Computed values

| Compound | Space group | Case | Method | Remark | Result |
|---|---|---|---|---|---|
| InSb₃SeTe₅ | Pm | - | r²SCAN+D3(BJ) | - | lowest zone-center optical phonon frequency (negative if imaginary) 40.38 1/cm |
| Ru₂CuAl | Pmmm | - | MACE-MPA-0 (machine-learned potential) | - | incompressibility 212 GPa |
| TiSi₃C₄ | P-4m2 | - | DFT-r2SCAN | - | V/N 11.0 Å3/atom |
| AgVGe | P4/nmm | - | DFT-PBEsol | - | enthalpy of formation 0.06 eV/atom |
| AgCu₂SbTe₄ | I-42m | +0.75% biaxial strain in the (110) plane | r²SCAN+D3(BJ) | - | DOS near EF (about ±0.2 eV) 0.163 states/eV per atom; strain energy Es 0.881 meV atom⁻¹; mean in-plane stress (negative in compression) 0.651 GPa |
| MgY₂GeO₆ | R-3 | - | DFT (LDA) | - | calculated band gap 4.94 eV |
| Ba₄Zr₃PbO₁₂ | Im-3m | +1.6% uniaxial strain along [111], other dimensions held | SevenNet-l3i5 (machine-learned potential) | - | lowest zone-center optical phonon frequency (negative if imaginary) 38.32 1/cm |
| Nb₂MoZn | P4/mmm | - | DFT-HSE06 | - | V/N 16.3 Å3/atom |
| RuRh₂Zn | P4/mmm | - | MACE-MPA-0 (machine-learned potential) | - | isotropic shear modulus μ (Hill approximation) 105.0 GPa; VRH Young's modulus 271.6 GPa; elastic constant C11 406.5 GPa; elastic constant C12 101.5 GPa; elastic constant C13 171.5 GPa; elastic constant C33 277.8 GPa |
| Zr₂CN₄ | P-3m1 | - | MACE-MPA-0 (machine-learned potential) | - | V/N 12.8 Å3/atom |
| Li₂H₄O₂BrI | Pmm2 | +1% uniaxial strain along [001], other dimensions held | DFT-PBEsol | doubtful: two programs disagree under PBEsol | static k value 12.1 |
| Hf₂VNbN₄ | P3m1 | on the lattice of Hf2TaNbN4 | OFR2 | - | DOS near EF (about ±0.2 eV) 0.384 states/eV per atom |
| Rb2LiAlF6 | P-3m1 | -3% biaxial strain in the (11-20) plane, other dimensions held | PET-MAD-S 1.6 (machine-learned potential) | without LO-TO splitting | highest Γ-point phonon frequency 766 1/cm |
| In₅N₂AsSb₂ | R3m | - | DFT-r2SCAN | - | lowest zone-center optical phonon frequency (negative if imaginary) 22.67 1/cm |
| Ta8AlGaGe2 | P422 | +2.4% biaxial strain in the (001) plane | PET-OMAD-S (machine-learned potential) | - | V/N 17.0 Å3/atom |
| Ti₃BC₃ | P4/mmm | - | PET-OMAD-S (machine-learned potential) | - | V/N 9.7 Å3/atom |